First-principles data

With DFT-r2SCAN, we obtain for PbPuTiO6 in P-31c an electron mass (in the ab plane) of 29 m_e and an electron mass (along c) of 41 m_e.

With DFT-r2SCAN, we obtain for SrOsO5 in Cc an electron mass (at 17° from the normal to the bc plane) of 1.4 m_e, an electron mass (along b) of 3.2 m_e and an electron mass (at 17° from c) of 5.4 m_e.